First-principles data

| crystal | symmetry | system | method | remark | result |
|---|---|---|---|---|---|
| amorphous Si3N4 with surface densities of 4.3 NH2 and 4.3 NH per nm² | - | reaction N-[C4H8O]* + HfCp2Me2 → N-Hf(C5H5)2Me* + [C4H8O]Me* (HfCp2Me2 = bis(cyclopentadienyl)dimethylhafnium) at a full inhibitor layer of butanal (bound by butanal → C4H8O*; 0.9 per nm²), slab cell with a surface area of 1.16 nm² | rev-vdW-DF2//r²SCAN+rVV10 | not checked against measurements; a structure isn't fully relaxed; from a constrained structure, not a true saddle; its edge-sharing tetrahedra may be unusually reactive; one patch of a glass that a learned potential made; the slab has a lower form | transition-state energy (relative to the separated reactants) 3.66 eV; activation barrier (from the adsorbed state) 4.43 eV |
| reaction MoH2Cp2(g) + 5 HCHO(g) → Mo(s) + 5 C2H2(g) + 5 CO(g) + 6 H2(g) | - | - | r²SCAN+rVV10//rev-vdW-DF2 | this method missed its lab check, putting depositions too far uphill | electronic reaction energy 13.68 eV; reaction free energy with each gas at 1 bar (200 °C) 5.41 eV; reaction free energy with each gas at 1 bar (300 °C) 3.96 eV; reaction free energy with each gas at 1 bar (400 °C) 2.50 eV |
| amorphous In-Ga-Zn oxide (In:Ga:Zn = 4:2:3) | - | O atom (neighbours In at 2.11 Å (which has 5 O), In at 2.11 Å (6 O), In at 2.14 Å (4 O); 2.98 Å from the defect) at an O vacancy (charge +1; the missing O was bonded to 3 In; nearest metals In at 1.9 Å, In at 2.2 Å, In at 2.3 Å, Ga at 3.0 Å and Zn at 3.1 Å) | DFT (r2SCAN) | not checked against measurements; a learned potential made the glass; it may ionize in a larger cell; this form is never the stable one in HSE06 | isotropic ¹⁷O hyperfine coupling -53.4 MHz; principal ¹⁷O hyperfine value (smallest in size) -43.6 MHz; principal ¹⁷O hyperfine value (middle in size) -44.1 MHz; principal ¹⁷O hyperfine value (largest in size) -72.5 MHz |
| β-Ga2O3 | - | carbon incorporated on the gallium sublattice, average over crystal directions, C relaxed away from the tetrahedral Ga position, charge state +1, phonon–carrier scattering not included | PBEsol (partly with r²SCAN force constants) + T-matrix and Boltzmann transport | the same calculation in r2SCAN missed its lab check on dopants that give free carriers; the defect's scattering is probably a little low | lattice thermal conductivity at 300 K (1e17 defects/cm³) 17.0 W/(m K); lattice thermal conductivity at 300 K (1e18 defects/cm³) 16.9 W/(m K); lattice thermal conductivity at 300 K (1e19 defects/cm³) 16.5 W/(m K); lattice thermal conductivity at 300 K (1e20 defects/cm³) 13.8 W/(m K); lattice thermal conductivity at 300 K (1e21 defects/cm³) 7.56 W/(m K) |
| gaseous MoF5(OH) | - | name: pentafluoro(hydroxo)molybdenum | ωB97M-V//ωB97X-D3(BJ) | - | change in the cation's energy on relaxing from the neutral's geometry -1.96 eV; change in the anion's energy on relaxing from the neutral's geometry -0.68 eV |
| MoSi2 | I4/mmm, tetragonal | C11b-type, uniaxial deformation normal to the (100) plane, zero transverse strain | DFT (r2SCAN) | - | longitudinal modulus (at small strain) 422 GPa |
| P42/nmc-phase HfO2 whose cation sites are 3.12% Ca and whose O sites are 1.56% vacant, the vacancies compensating the dopant | - | in-plane lattice fixed to the polar phase's (001) plane at 0% biaxial strain, most stable orientation of this phase, one Hf31CaO63 special quasirandom structure | HSE06 on r²SCAN+rVV10 geometries | not checked against measurements | computed band gap (counting any defect levels) 5.80 eV |
| O3(ads) on bare monoclinic-phase HfO2(001) | - | adsorbed without dissociation, 0.95/nm² | rev-vdW-DF2//r²SCAN+rVV10 | the surface is metastable, as it has a lower form; at best metastable, as a reacted form is lower in r2SCAN+rVV10; a bond of the surface opens | adsorption energy (negative if bound) -1.46 eV |
| α-cristobalite SiO2(101) with 4.9 OCH3 per nm² | - | band of the antisymmetric deformation of CH3 bonded to O (mixed with the umbrella of CH3 bonded to O; 16 modes per cell), 1.6 nm² cell | r²SCAN+rVV10 | such values missed their lab check in r2SCAN+rVV10 | harmonic wavenumber (intensity-weighted mean) 1489 cm-1; harmonic wavenumber with D in place of H 1072 cm-1 |
| non-crystalline In–Ga–Zn oxide with [In]:[Ga]:[Zn] = 5:1:3 | - | In atom (bonded to 5 O; 3.60 Å from the defect) at an O vacancy holding one H (charge -1; as H on metal; the missing O was bonded to 3 In and 1 Zn; nearest metals In at 1.7 Å, Zn at 2.1 Å, In at 2.5 Å, In at 2.6 Å and In at 3.4 Å) | DFT (r2SCAN) | such values missed their lab check, which had only other elements; a learned potential made the glass; it may ionize in a larger cell; metals trap two of the electrons, and in HSE06 such forms are almost never as stable as charge +1 | quadrupole coupling C_Q of ¹¹⁵In -173 MHz; field-gradient asymmetry η 0.36 |
| amorphous In-Zn oxide (In:Zn = 1:3) | - | In atom (neighbours O at 2.07, 2.16, 2.19, 2.21 and 2.24 Å; nearest metal Zn at 2.93 Å; 2.05 Å from the defect) at an O vacancy (charge +1; the missing O was bonded to 1 In and 3 Zn; nearest metals Zn at 1.6 Å, In at 2.1 Å, Zn at 2.1 Å, Zn at 2.5 Å and Zn at 3.1 Å) | LAK on r²SCAN geometries | not checked against measurements; a learned potential made the glass; it may ionize in a larger cell; the isotropic part lacks core polarization; this form is never the stable one in HSE06 | isotropic ¹¹⁵In hyperfine coupling 194 MHz; principal ¹¹⁵In hyperfine value (smallest in size) 184 MHz; principal ¹¹⁵In hyperfine value (middle in size) 188 MHz; principal ¹¹⁵In hyperfine value (largest in size) 209 MHz |
| polar orthorhombic (Pca21) Hf0.5Zr0.5O2 with Ce on 6.25% of the cation sites | - | clamped to the polar phase's (111) plane at -3% biaxial strain, in its own lowest orientation, one quasi-random Hf15Zr15Ce2O64 cell | DFT (PBEsol) | not checked against measurements | energy relative to the polar Pca21 film -0.6 meV per formula unit |
| Te-doped 3C-SiC (F-43m) with 3.12% of the Si sites substituted (1.5×10²¹ cm⁻³) | - | neutral dopant in a -43m configuration, repeated periodically, cell clamped at the dopant-free r2SCAN lattice, SO coupling ignored | HSE06 on r²SCAN geometries | this method missed its lab check; another form is close in energy, and other methods may prefer it | computed change in the band gap (undoped host with as many electrons in jellium) -0.103 eV; optical effective mass (undoped host with as many electrons in jellium) 0.393 m_e; unscreened plasma energy (undoped host with as many electrons in jellium) 3.25 eV |
| reaction of W(C6H6)2(g) with Si2H6(g) to give WSi2(s), 6 C2H2(g) and 3 H2(g) | - | - | ωB97M-V with measured sublimation enthalpies and rev-vdW-DF2's formation energy of the solid | this method missed its lab check | reaction enthalpy at 298 K 8.70 eV |
| TiSi2 | Fddd, orthorhombic | P randomly substituted for Si, 9% of Si sites, equivalent to 6.2 per 100 total lattice sites, no thermal vibrations, isotropic average | LDA + Kubo-Greenwood on PBEsol geometries | not checked against measurements; the extrapolation to zero broadening is over 20% unsure | residual resistivity 10.5 μΩ cm; residual resistivity per defect concentration 1.7 μΩ cm per % of sites |
| K–Ti pair (neutral atoms, isolated) | - | lowest unrestricted SCF solution located | scalar-relativistic r²SCAN | - | expectation value of S² (1.1 Å apart) 3.76; expectation value of S² (1.2 Å apart) 3.76; expectation value of S² (1.3 Å apart) 3.76; expectation value of S² (1.4 Å apart) 3.76; expectation value of S² (1.5 Å apart) 3.77; expectation value of S² (1.6 Å apart) 3.77 |